[DFT-r2SCAN] GeSi15 (space group Amm2), neutral Si vacancy (site 6 of 8), 32-atom cell: mean outward relaxation of the nearest neighbours around the defect = 0.000 Å, largest host-atom relaxation distance = 0.077 Å
[PBE+D3(BJ)] NbWS4 (space group P-6m2, No. 187), neutral S vacancy defect (next to 3 Nb), 24-atom supercell: mean outward relaxation of the nearest neighbours around the defect = 0.122 Å, largest host-atom relaxation distance = 0.270 Å
[DFT-r2SCAN] TiTa3Nb2C3 (space group Cm, No. 8), neutral Ta vacancy defect (site 3 of 3), 27-atom supercell: mean outward relaxation of the nearest neighbours around the defect = 0.095 Å, largest host-atom relaxation distance = 0.106 Å
[DFT-PBEsol] Li2Mg2BiAs (space group Pmm2, No. 25), neutral Mg vacancy defect (11-fold site), 36-atom supercell: mean outward relaxation of the nearest neighbours around the defect = -0.020 Å, largest host-atom relaxation distance = 0.161 Å
[DFT-PBEsol] GaZnAlO4 (space group R3m), neutral O vacancy (next to 1 Ga and 3 Zn), 28-atom cell: mean outward relaxation of the nearest neighbours around the defect = -0.112 Å, largest host-atom relaxation distance = 0.387 Å
[DFT-r2SCAN] ThSc3As4 (space group Pm-3m, No. 221), neutral Sc vacancy defect, 32-atom supercell: mean outward relaxation of the nearest neighbours around the defect = 0.105 Å, largest host-atom relaxation distance = 0.123 Å
[DFT-PBE] CdInGaSe4 (space group I-4, No. 82), neutral antisite In on the Cd sublattice, 35-atom supercell: mean outward relaxation of the nearest neighbours around the defect = 0.041 Å, largest host-atom relaxation distance = 0.044 Å
[rev-vdW-DF2] WMoSTe3 (space group P-3m1, No. 164), neutral antisite W on the Te sublattice (site 1 of 3), 36-atom supercell: mean outward relaxation of the nearest neighbours around the defect = -0.203 Å, largest host-atom relaxation distance = 0.205 Å
[DFT-PBEsol] SnSi4C5 (space group P3m1), neutral C vacancy (site 2 of 5), 40-atom cell: mean outward relaxation of the nearest neighbours around the defect = 0.006 Å, largest host-atom relaxation distance = 0.170 Å
[DFT-PBEsol] YGaAl4N6 (space group Cm, No. 8), neutral antisite Ga on the Al sublattice (site 4 of 4), 36-atom supercell: mean outward relaxation of the nearest neighbours around the defect = 0.045 Å, largest host-atom relaxation distance = 0.061 Å
[DFT-PBEsol] rock salt LaSb, neutral Sb vacancy defect, 32-atom supercell: mean outward relaxation of the nearest neighbours around the defect = 0.069 Å, largest host-atom relaxation distance = 0.069 Å
[DFT-PBEsol] Ti2Mo2C3 (space group R3m, No. 160), neutral Ti vacancy defect (site 2 of 2), 28-atom supercell: mean outward relaxation of the nearest neighbours around the defect = -0.047 Å, largest host-atom relaxation distance = 0.094 Å
[DFT-PBEsol] In3GaP3As (space group R3m), neutral P vacancy (next to 4 In), 32-atom cell: mean outward relaxation of the nearest neighbours around the defect = -0.187 Å, largest host-atom relaxation distance = 0.403 Å
[DFT-PBE] Zr2AlN (space group P63/mmc), neutral Al vacancy, 32-atom cell: mean outward relaxation of the nearest neighbours around the defect = -0.016 Å, largest host-atom relaxation distance = 0.071 Å
[DFT-PBEsol] TiTaRu2 (space group P4/mmm), neutral Ta vacancy, 32-atom cell: mean outward relaxation of the nearest neighbours around the defect = -0.019 Å, largest host-atom relaxation distance = 0.108 Å
[DFT-r2SCAN] ordered In0.6Ga0.4As (space group Cm, No. 8), neutral antisite In on the As sublattice (site 5 of 5), 30-atom supercell: mean outward relaxation of the nearest neighbours around the defect = 0.108 Å, largest host-atom relaxation distance = 0.127 Å